DFT results

MnCo3Se4 (P-43m)
functional: DFT-r2SCAN
remark: doubtful
volume: 22.2 Å³/atom

Cu3Mg (I4/mmm, No. 139)
functional: DFT-r2SCAN
resistivity times mean free path, ρλ (in the basal plane): 7.690 10⁻¹⁶ Ω m²
resistivity times mean free path, ρλ (along c): 7.042 10⁻¹⁶ Ω m²

V2ScYO8 (I-4, No. 82), (001) plane strained biaxially by +0.75%
functional: DFT (LDA)
calculated smallest direct gap: 2.447 eV

Zn3Mg3S4Se2 (P4mm, No. 99)
functional: DFT-r2SCAN
density: 4.291 g/cm³
mean distance to the nearest neighbour: 2.533 Å
lattice constant a: 3.718 Å
lattice constant c: 15.54 Å
mean distance from the Zn site to its 6 nearest neighbours: 2.600 Å